Calculated properties

transition-state theory on rev-vdW-DF2//r²SCAN+rVV10 predicts that the reaction N-H* + Ru(EtCp)2 → N-Ru(EtCp)* + EtCpH (Ru(EtCp)2 = bis(ethylcyclopentadienyl)ruthenium) at a full inhibitor layer of (3-aminopropyl)triethoxysilane (bound by APTES → SiC9H22NO3* + H*; 1.7 per nm²), less one molecule per cell, on amorphous Si3N4, surface groups: 4.3 NH2/nm² + 4.3 NH/nm² (supercell area 1.16 nm², p_gas = 10 Pa) (remark: not checked against measurements; an unconfirmed saddle; its edge-sharing tetrahedra may be unusually reactive; one patch of a glass that a learned potential made; the separated products may be too high; the slab has a lower form; with estimated vibrations) has a log10 of net reaction events per site per second at 150 °C, disregarding competing reactions of -19.7, a log10 of net reaction events per site per second at 250 °C, disregarding competing reactions of -15.2 and a log10 of net reaction events per site per second at 350 °C, disregarding competing reactions of -12.5. rev-vdW-DF2//r²SCAN+rVV10 gives the reaction Ru(tmm)(CO)3 → RuC6H6O2* + CO* (Ru(tmm)(CO)3 = tricarbonyl(trimethylenemethane)ruthenium) on (110) face of molybdenum with a half monolayer of atomic oxygen adsorbed in threefold hollow positions (2×1 periodicity) (A = 1.12 nm² per cell) (remark: not checked against measurements) a reaction energy from the separated reactants to the adsorbed products of -0.90 eV. transition-state theory on rev-vdW-DF2//r²SCAN+rVV10 gives the reaction Mo(CO)6 → Mo(CO)5* + CO* at a full inhibitor layer of ethanethiol (bound by EtSH → C2H5S* + ½ H2; 5.0 per nm²) on pristine (100) surface of TiN (supercell area 1.78 nm², p_gas = 10 Pa) (remark: not checked against measurements; its electronic state is in doubt; the product can fall back, so it assumes a further step that takes 1 s; with estimated vibrations) a log10 of net reaction events per site per second at 150 °C, disregarding competing reactions of -26.3, a log10 of net reaction events per site per second at 250 °C, disregarding competing reactions of -22.5 and a log10 of net reaction events per site per second at 350 °C, disregarding competing reactions of -21.4. HSE06-D3(BJ)//r²SCAN+rVV10 gives dimethylbis(methylcyclopentadienyl)hafnium adsorbed on a full inhibitor layer of acetylacetone (enol) (bound by Hacac + OH* → C5H7O2* + H2O; 3.3 per nm²), less one molecule per cell, on amorphous HfO2 with 6.7 OH per nm² (1.19 nm² cell) (remark: not checked against measurements; one patch of a glass that a learned potential made) an energy of molecular adsorption, with negative values meaning bound of -0.80 eV. optB88-vdW//r²SCAN+rVV10 gives the reaction Ru(cymene)* + H2 → RuH(cymene)* + H* (with that H on an atom that held the fragment) on amorphous MoO3 with 4.1 OH per nm² (a model of molybdenum's native oxide), carrying the product of Ru(cymene)(chd) → Ru(cymene)* + chd (A = 1.46 nm² per cell) (remark: not checked against measurements; one patch of a glass that a learned potential made; the precursor's own reaction is doubtful) a reaction energy from the separated reactants to the adsorbed products of -0.04 eV. rev-vdW-DF2//r²SCAN+rVV10 predicts that the reaction HfCp(NMe2)3 → C11H22HfN3* + H* (by C-H scission; HfCp(NMe2)3 = (cyclopentadienyl)tris(dimethylamido)hafnium) on bare TiC(100) (1.21 nm² cell) (remark: not checked against measurements) has a reaction energy from the separated reactants to the adsorbed products of -0.97 eV. rev-vdW-DF2//r²SCAN+rVV10 predicts that the reaction C4H11O2Si* + H2O → C4H12O3Si + H* at a full inhibitor layer of butyltrihydroxysilane (bound by Si(nBu)(OH)3 + H* → SiC4H11O2* + H2O; 2.8 per nm²) on a-SiO2 (4.1 OH/nm²) (A = 1.45 nm² per cell) (remark: r2SCAN+rVV10 missed its lab check on layers' densities and losses; one patch of a glass that a learned potential made; the slab has a lower form) has an energy barrier with respect to the adsorbed state of 1.60 eV, a transition-state energy referenced to the reactants at infinite separation of 0.84 eV, a reaction energy from the separated reactants to the adsorbed products of -0.12 eV, a reaction energy from the separated reactants to the separated products of 1.08 eV and a desorption energy of the gaseous by-product of 1.20 eV. transition-state theory on ωB97M-V//r²SCAN+rVV10 gives the reaction Ru(C5H5)(CO)2* + H2 → RuH(C5H5)(CO)2* + H* (with that H on an atom that held the fragment) on amorphous TiO2 with 4.1 OH/nm² after CpRu(CO)2Et reacts as O-H* + RuCpEt(CO)2 → O-Ru(C5H5)(CO)2* + C2H6 (supercell area 1.46 nm², p_gas = 10 Pa) (remark: not checked against measurements; one patch of a glass that a learned potential made) an Arrhenius activation energy at 250 °C, relative to the adsorbed state of 1.25 eV, a log k (base 10, k in s⁻¹) for the surface reaction from the adsorbed state at 250 °C of -0.3 and a log10 of the one-way (forward) rate per site in s⁻¹ at 250 °C, with no reverse reaction of -8.0. transition-state theory on rev-vdW-DF2//r²SCAN+rVV10 gives the reaction [C4H9S]* + Hf(NMe2)4 → NMe2* + [C4H9S]Hf(NMe2)3 (Hf(NMe2)4 = tetrakis(dimethylamido)hafnium) at a full inhibitor layer of butanethiol (bound by BuSH + NH2* → C4H9S* + NH3; 3.4 per nm²), less one molecule per cell, on Si(100)-(2×1), with one NH2 and one H on each dimer, and every NH2 on the same side of the row (1.18 nm² cell, gas at 10 Pa) (remark: not checked against measurements; from a constrained structure, not a true saddle; the separated products may be too high; with estimated vibrations) a log10 of net reaction events per site per second at 150 °C, disregarding competing reactions of -11.1, a log10 of net reaction events per site per second at 250 °C, disregarding competing reactions of -10.2 and a log10 of net reaction events per site per second at 350 °C, disregarding competing reactions of -9.7. transition-state theory on r²SCAN+rVV10 gives the reaction [C4H9S]* + RuCpEt(CO)2 → [C4H9S]Ru(C5H5)Et(CO)* + CO (RuCpEt(CO)2 = dicarbonyl(cyclopentadienyl)(ethyl)ruthenium) at a full inhibitor layer of butanethiol (bound by BuSH → C4H9S* + ½ H2; 5.7 per nm²), less one molecule per cell, on clean ruthenium (0001) surface (supercell area 1.57 nm², p_gas = 10 Pa) (remark: not checked against measurements; from a constrained structure, not a true saddle; the final products' energy is unknown; with estimated vibrations) a log10 of net reaction events per site per second at 150 °C, disregarding competing reactions of -27.3, a log10 of net reaction events per site per second at 250 °C, disregarding competing reactions of -22.7 and a log10 of net reaction events per site per second at 350 °C, disregarding competing reactions of -19.5. r²SCAN+rVV10 gives MoOCl4 adsorbed on bare NiAl(110) (0.92 nm² cell) a minimum O(molecule)–Al(surface) distance of 1.83 Å, a minimum Cl(molecule)–Al(surface) distance of 2.25 Å, a minimum Mo(molecule)–Ni(surface) distance of 2.59 Å, a maximum relative elongation of the molecule's Mo–Cl bonds on adsorption of 18 % and a Bader net charge of the adsorbate of -2.04 e. transition-state theory on r²SCAN+rVV10 gives RuO4 adsorbed on clean copper (110) surface (supercell area 1.08 nm², p_gas = 10 Pa) a log10 of the equilibrium fractional coverage by the intact molecule at 250 °C, ignoring reactions of 0.0. transition-state theory on optB88-vdW//r²SCAN+rVV10 predicts that the reaction Si(OH)(OtBu)3 → Si(OtBu)3* + OH* (Si(OH)(OtBu)3 = tris(tert-butoxy)(hydroxy)silane) at a full inhibitor layer of (dimethylamino)trimethylsilane (bound by SiMe3(NMe2) → SiC5H14N* + ½ H2; 2.0 per nm²) on clean tungsten (110) surface (supercell area 1.48 nm², p_gas = 10 Pa) (remark: not checked against measurements; a product has no bond to the surface, and might desorb; an unconfirmed saddle; its electronic state is in doubt; other bonds change too; with estimated vibrations) has a log10 of the reverse rate constant in s⁻¹ at 250 °C of -15.9. transition-state theory on rev-vdW-DF2//r²SCAN+rVV10 gives the reaction [C4H10O3P]H* + Ru(EtCp)2 → [C4H10O3P]Ru(EtCp)* + EtCpH (Ru(EtCp)2 = bis(ethylcyclopentadienyl)ruthenium) at a full inhibitor layer of butylphosphonic acid (bound by BuPO3H2 + OH* → PC4H10O3* + H2O; 4.5 per nm²), less one molecule per cell, on hydroxylated monoclinic ZrO2(-111), with 4.5 bridging OH per nm² (1.33 nm² cell, gas at 10 Pa) (remark: not checked against measurements; the reference layer relaxed to a lower form; with estimated vibrations) a log10 k in s⁻¹ for the product desorption step at 250 °C of 8.4. transition-state theory on optB88-vdW//r²SCAN+rVV10 gives the reaction Hf(NMe2)4 → C8H23HfN4* + H* (by C-H scission; Hf(NMe2)4 = tetrakis(dimethylamido)hafnium) at a full inhibitor layer of aniline (bound by aniline → C6H6N* + ½ H2; 3.4 per nm²), less one molecule per cell, on uncovered WC(0001) terminated by W (supercell area 0.88 nm², p_gas = 10 Pa) (remark: not checked against measurements; the layer has a lower form; with estimated vibrations) a log10 of the reverse rate constant in s⁻¹ at 250 °C of 8.6 and a log10 of the fraction of impinging molecules that react at 250 °C of -1.8. transition-state theory on r²SCAN+rVV10 gives MoCl5 adsorbed on a full inhibitor layer of pyridine (bound by pyridine → C5H4N* + ½ H2; 4.2 per nm²), less one molecule per cell, on bare Pt(111) (1.67 nm² cell, gas at 10 Pa) (remark: not checked against measurements; the inhibitors move aside, over an unknown barrier; with estimated vibrations) a log10 of the equilibrium fractional coverage by the intact molecule at 400 °C, ignoring reactions of 0.0. r²SCAN+rVV10 gives the reaction MoCl5 → MoCl4* + Cl* at a full inhibitor layer of octylphosphonic acid (bound by OctPO3H2 → OctPO3H2*; 4.5 per nm²), less one molecule per cell, on a-Al2O3 (7.2 OH/nm²) (A = 1.11 nm² per cell) (remark: not checked against measurements; a product has no bond to the surface, and might desorb; a surface atom is drawn up, over an unknown barrier; one patch of a glass that a learned potential made; the reference layer relaxed to a lower form; the slab has a lower form) a reaction energy from the separated reactants to the adsorbed products of -1.23 eV. transition-state theory on r²SCAN+rVV10 predicts that the reaction [C4H9S]* + MoCl5 → Cl* + [C4H9S]MoCl4 at a full inhibitor layer of butanethiol (bound by BuSH + OH* → C4H9S* + H2O; 3.1 per nm²), less one molecule per cell, on a-Ta2O5 (4.7 OH/nm²) (supercell area 1.27 nm², p_gas = 10 Pa) (remark: not checked against measurements; one patch of a glass that a learned potential made; the slab has a lower form; with estimated vibrations) has an Arrhenius activation energy at 400 °C, relative to the adsorbed state of 0.13 eV, a log k (base 10, k in s⁻¹) for the surface reaction from the adsorbed state at 400 °C of 12.2 and a log10 of the reverse rate constant in s⁻¹ at 400 °C of 12.2. optB88-vdW//r²SCAN+rVV10 predicts that the reaction O-H* + MoCl5 → O-MoCl4* + HCl on hydroxylated rutile SnO2(110), with 4.7 terminal OH and 4.7 bridging OH per nm² (1.29 nm² cell) (remark: not checked against measurements; other bonds change too; sensitive to the slab's thickness) has a reaction energy from the separated reactants to the adsorbed products of -1.30 eV, a reaction energy from the separated reactants to the separated products of -0.95 eV and a desorption energy of the gaseous by-product of 0.35 eV. transition-state theory on optB88-vdW//r²SCAN+rVV10 gives the reaction Ru(EtCp)(dmpd) → C14H19Ru* + H* (by C-H scission, on the surface's metal atoms; Ru(EtCp)(dmpd) = (2,4-dimethylpentadienyl)(ethylcyclopentadienyl)ruthenium) on pristine cubic TaN(100), distorted (supercell area 1.54 nm², p_gas = 10 Pa) (remark: r2SCAN+rVV10 missed its lab check on sticking probabilities; a higher saddle may lie on the way; a structure isn't fully relaxed; its electronic state is in doubt; other bonds change too; the ideal slab's distortion is peculiar to this cell) a log10 of the reverse rate constant in s⁻¹ at 250 °C of 4.2 and a log10 of the fraction of impinging molecules that react at 250 °C of 0.0.